Formula	System	Method	Remark	Result
amorphous Ga-Zn oxide (Ga:Zn = 5:1)	Ga atom (bonded to 5 O; 3.22 Å from the defect) at an O vacancy holding one H (charge +1; as H on metal; the missing O was bonded to 2 Ga and 1 Zn; nearest metals Ga at 1.7 Å, Zn at 2.0 Å, Ga at 2.5 Å, Ga at 2.8 Å and Ga at 3.2 Å)	LAK on r2SCAN geometries	such values missed their lab check; a learned potential made the glass	quadrupole coupling C_Q of ⁷¹Ga 10.1 MHz
non-crystalline In–Ga–Zn oxide with [In]:[Ga]:[Zn] = 2:3:1	Ga atom (bonded to 5 O; 3.21 Å from the defect) at an O vacancy holding two H (charge 0; as two H on metals; the missing O was bonded to 1 In and 2 Ga; nearest metals Ga at 1.8 Å, In at 2.2 Å, Ga at 2.4 Å, Ga at 3.4 Å and Ga at 3.8 Å)	HSE06 on r2SCAN geometries	such values missed their lab check; a learned potential made the glass	quadrupole coupling C_Q of ⁷¹Ga 18.7 MHz
amorphous gallium zinc oxide with an atomic Ga:Zn ratio of 2:1	Ga atom (bonded to 5 O; to 4 O without the defect; 2.65 Å from the defect) at interstitial H (charge -1; as a hydroxyl; nearest metals Ga at 2.4 Å, Ga at 2.4 Å, Ga at 2.6 Å, Ga at 2.9 Å and Ga at 3.0 Å)	HSE06 on r2SCAN geometries	such values missed their lab check; a learned potential made the glass; metals trap two of the electrons; includes a lasting rearrangement of the glass; the sign means little, as η is near 1	quadrupole coupling C_Q of ⁷¹Ga -5.9 MHz
amorphous Ga-Zn oxide (Ga:Zn = 1:2)	Ga atom (with a share of the trapped electrons; neighbours O at 1.83, 1.89 and 1.90 Å; nearest metal Zn at 2.58 Å; 1.59 Å from the defect) at an O vacancy (charge 0; the missing O was bonded to 1 Ga and 2 Zn; nearest metals Zn at 1.3 Å, Ga at 1.6 Å, Zn at 1.7 Å, Zn at 3.4 Å and Ga at 3.5 Å)	LAK on r2SCAN geometries	such values missed their lab check; a learned potential made the glass	quadrupole coupling C_Q of ⁷¹Ga 11.4 MHz; field-gradient asymmetry η 0.63
non-crystalline In–Ga–Zn oxide with [In]:[Ga]:[Zn] = 1:4:1	Ga atom (bonded to 4 O; 3.24 Å from the defect) at interstitial H (charge -1; as a hydroxyl; nearest metals Ga at 2.5 Å, In at 2.7 Å, In at 2.8 Å, In at 3.2 Å and Ga at 3.2 Å)	r2SCAN	such values missed their lab check; a learned potential made the glass; metals trap two of the electrons, and in HSE06 such forms are almost never as stable as charge +1	quadrupole coupling C_Q of ⁷¹Ga 22.3 MHz; field-gradient asymmetry η 0.42
amorphous Ga2O3	Ga atom (bonded to 4 O at 1.82 to 1.91 Å), no defects, quench #8	r2SCAN	such values missed their lab check; a learned potential made the glass	quadrupole coupling C_Q of ⁷¹Ga 25.3 MHz; field-gradient asymmetry η 0.86
amorphous gallium zinc oxide with an atomic Ga:Zn ratio of 1:1	Ga atom (bonded to 4 O; 3.17 Å from the defect) at interstitial H (charge +1; as a hydroxyl; nearest metals Ga at 2.4 Å, Zn at 2.6 Å, Zn at 2.9 Å, Ga at 3.2 Å and Zn at 3.2 Å)	HSE06 on r2SCAN geometries	such values missed their lab check; a learned potential made the glass; includes a lasting rearrangement of the glass	quadrupole coupling C_Q of ⁷¹Ga -15.2 MHz
amorphous indium gallium oxide with an atomic In:Ga ratio of 1:5	Ga atom (bonded to 4 O; 3.87 Å from the defect) at interstitial H (charge -1; as H on metal; nearest metals Ga at 1.5 Å, In at 2.5 Å, Ga at 2.8 Å, Ga at 2.9 Å and Ga at 3.2 Å)	r2SCAN	such values missed their lab check; a learned potential made the glass; usually not the lowest form at this charge	quadrupole coupling C_Q of ⁷¹Ga -24.0 MHz; field-gradient asymmetry η 0.53
amorphous indium gallium oxide with an atomic In:Ga ratio of 1:1	Ga atom (bonded to 4 O; 2.77 Å from the defect) at an O vacancy holding two H (charge +2; as one H on metal and a hydroxyl; the missing O was bonded to 2 In and 2 Ga; nearest metals Ga at 2.0 Å, In at 2.3 Å, Ga at 2.3 Å, In at 3.0 Å and In at 3.3 Å)	HSE06 on r2SCAN geometries	such values missed their lab check; a learned potential made the glass	quadrupole coupling C_Q of ⁷¹Ga 24.2 MHz
amorphous InGaZnO4	Ga atom (bonded to 4 O; 3.66 Å from the defect) at an O vacancy with one H 2.4 Å away (charge -1; as H on metal; the missing O was bonded to 3 In and 1 Ga; the metals nearest to the vacant site are Ga at 1.4 Å, In at 1.9 Å, In at 2.1 Å, In at 2.5 Å and Ga at 3.4 Å)	HSE06 on r2SCAN geometries	such values missed their lab check; a learned potential made the glass; it may ionize in a larger cell; metals trap two of the electrons, and in HSE06 such forms are almost never as stable as charge +1	quadrupole coupling C_Q of ⁷¹Ga 23.4 MHz
non-crystalline In–Ga–Zn oxide with [In]:[Ga]:[Zn] = 1:3:6	Ga atom (bonded to 4 O at 1.82 to 1.89 Å), no defects, quench #8	r2SCAN	such values missed their lab check; a learned potential made the glass	quadrupole coupling C_Q of ⁷¹Ga -9.4 MHz; field-gradient asymmetry η 0.53
non-crystalline In–Ga–Zn oxide with [In]:[Ga]:[Zn] = 1:2:1	Ga atom (bonded to 4 O; to 5 O without the defect; 2.59 Å from the defect) at interstitial H (charge -1; as a hydroxyl; nearest metals Zn at 2.5 Å, Zn at 2.5 Å, Ga at 2.6 Å, Ga at 2.6 Å and Ga at 2.9 Å)	LAK on r2SCAN geometries	such values missed their lab check; a learned potential made the glass; metals trap two of the electrons, and in HSE06 such forms are almost never as stable as charge +1; includes a lasting rearrangement of the glass	quadrupole coupling C_Q of ⁷¹Ga 14.7 MHz
amorphous gallium zinc oxide with an atomic Ga:Zn ratio of 1:5	Ga atom (bonded to 4 O; 3.77 Å from the defect) at interstitial H (charge -1; as H on metal; nearest metals Zn at 1.7 Å, Zn at 2.0 Å, Zn at 2.4 Å, Zn at 2.5 Å and Zn at 2.9 Å)	HSE06 on r2SCAN geometries	such values missed their lab check; a learned potential made the glass; usually not the lowest form at this charge; the sign means little, as η is near 1	quadrupole coupling C_Q of ⁷¹Ga -12.4 MHz
amorphous indium gallium oxide with an atomic In:Ga ratio of 1:2	Ga atom (bonded to 4 O; 3.34 Å from the defect) at an O vacancy holding one H (charge -1; as H on metal; the missing O was bonded to 1 In and 3 Ga; nearest metals Ga at 1.4 Å, Ga at 2.0 Å, Ga at 2.3 Å, In at 3.1 Å and Ga at 3.3 Å)	LAK on r2SCAN geometries	such values missed their lab check; a learned potential made the glass; metals trap two of the electrons, and in HSE06 such forms are almost never as stable as charge +1	quadrupole coupling C_Q of ⁷¹Ga 21.0 MHz